scalar-relativistic r2SCAN run on isolated neutral Ne–Mg diatomic system, most stable electronic state found, plus sign indicates excess positive charge on the Mg side finished: dipole moment at a separation of 1.4 Å = -2.97 D, dipole moment at a separation of 1.5 Å = -2.94 D, dipole moment at a separation of 1.6 Å = -2.87 D, dipole moment at a separation of 1.8 Å = -2.60 D, dipole moment at a separation of 2 Å = -2.22 D, dipole moment at a separation of 2.2 Å = -1.79 D
r2SCAN + T-matrix and Boltzmann transport run on c-boron monophosphide, La substitutional on B, neutral charge state, relaxed off-site La, defect density 1e20 cm^-3 (remark: this method missed its lab check; rough, as an atom is too loosely held to be harmonic) finished: phonon thermal conductivity at 200 K = 106 W/m-K, phonon thermal conductivity at 400 K = 81.3 W/m-K, phonon thermal conductivity at 600 K = 66.8 W/m-K
HSE06 run on orthorhombic tritantalum pentanitride (Ta3N5) (No. 63), W substitutional on Ta, site 8f (6 × N, mean bond length 2.09 Å) finished: maximum stable charge state = 1 e, lowest stable net charge = 0.00 e
r2SCAN run on amorphous In-Ga-Zn-O (In:Ga:Zn = 1:3:6), Zn atom (neighbours O at 1.97, 2.03, 2.09 and 2.10 Å; H at 1.70 Å; nearest metal Zn at 2.95 Å; 1.7 Å from the defect) at interstitial H (charge 0; as H on metal; nearest metals Zn at 1.7 Å, In at 2.3 Å, Zn at 2.5 Å, Ga at 2.6 Å and Ga at 3.2 Å) (remark: a learned potential made the glass; the structure isn't a minimum in HSE06; this form is never the stable one in HSE06) finished: atomic s spin population ρs in the PAW sphere = -0.012 electrons, p spin population ρp inside the atom's PAW sphere = 0.006 electrons, spin-up minus spin-down d occupation in the atom's PAW sphere = 0.066 electrons
r2SCAN on r2SCAN+rVV10 geometries run on free-standing α-Al2O3(11-20) thin film (corundum, R-3c, 8 cation layers), clean slab, indexed to a 4.8 × 4.8 × 13.0 Å bulk cell (remark: not checked against measurements) finished: surface energy per unit area (mean of both faces) = 2.29 J/m^2, energy relative to the bulk α (corundum, R-3c) phase = 317.4 meV per cation, magnitude of the vacuum-level offset between the two faces = 0.00 eV
r2SCAN + T-matrix run on magnesium monoxide (MgO), interstitial Cu, q = +1 (remark: not checked against measurements; the defect's scattering is probably a little low; a weak resonance can come from the cell's size; rough, as an atom is too loosely held to be harmonic) finished: phonon-scattering resonance frequency f_res = 1.1 THz
r2SCAN-D4//ωB97X-D3(BJ) run on gas-phase dissociation InMe2Br → InMeBr + CH3 (remark: not checked against measurements) finished: bond dissociation energy at 0 K = 2.35 eV
r2SCAN on HSE06 geometries run on diamond cubic Si (Fd-3m), S on Si's site, charge +1, spin 1/2, about C3v symmetry, nucleus: Si with 4 Si at 2.35 to 2.37 Å, 3.77 Å from the atom with the most spin, mean of 6 alike finished: net unpaired spin inside the atomic Voronoi polyhedron = 0.010 electrons